{"formula": "(130)-oriented Al1 C4 V4 surface", "sg": "I4/m", "xc": "DFT (r2SCAN)", "vacuum work function [eV]": 4.07}